Computed values

Crystal & Symmetry & System & Functional & Remark & Result & observed \\
\hline
trigonal HfAsI & P3m1 & +2% biaxial strain in the (0001) plane & GW (G0W0@PBE) & doubtful: the step to a band edge, which was taken from another method's bands, may not hold here & calculated smallest direct gap 2.475 eV & - \\
hexagonal WS$_2$ (tungsten(IV) sulfide) & P6$_3$/mmc & +1.2% biaxial strain in the (0001) plane & PET-OMat-S+D3(BJ) (machine-learned potential) & - & energy relative to the unstrained cell 4.225 meV/atom; mean in-plane stress, positive in tension 3.145 GPa & - \\
14H-SiC & P3m1 & - & PBE0@PBE & - & calculated band gap 3.4 eV & SiC (4H, P63mc): band gap 3.2 eV (298 K) \\
monoclinic LaScBr$_4$Cl$_2$ & Pm & +0.75% uniaxial strain along [001] & r2SCAN & - & volume 32 Å³ per atom & - \\
orthorhombic KAgH$_2$O$_2$ & Amm2 & - & SevenNet-l3i5 (machine-learned potential) & - & lowest optical phonon at the zone centre (negative if imaginary) -321.7 cm⁻¹ & - \\
trigonal Ga$_2$AlAs$_3$ (gallium aluminum arsenide) & P3m1 & +3% biaxial strain in the (0001) plane & PBEsol+D3(BJ) & - & energy relative to the unstrained cell 19.41 meV/atom; mean in-plane stress, positive in tension 4.545 GPa & - \\
Fe2O3 & R-3c & -2% uniaxial strain along [0001] & rigid-ion Morse (force field) & - & energy relative to the unstrained cell 3.015 meV/atom; uniaxial stress, positive in tension -5.014 GPa & - \\
moncheite (platinum ditelluride) & - & - & vdW-DF-cx & doubtful & mean Fermi velocity 5.780 10⁵ m/s & - \\